Simulation summary

When the dissociation of adsorbed BHCl into adsorbed BH and Cl on Ru(0001) is calculated with RPBE//rev-vdW-DF2 (remark: not checked against measurements), the reaction energy with each species adsorbed separately is -0.40 eV.

We ran r2SCAN+rVV10//rev-vdW-DF2 on the reaction of adsorbed Si₂H₆ with adsorbed Cl to give adsorbed SiH₃SiH₂ and adsorbed HCl on Mo(110) pre-covered with 8.9 Cl atoms per nm² (1.12 nm² surface supercell) (remark: not checked against measurements; an adsorbed state may be short-lived) and found that its reaction energy with each species adsorbed separately is 0.90 eV.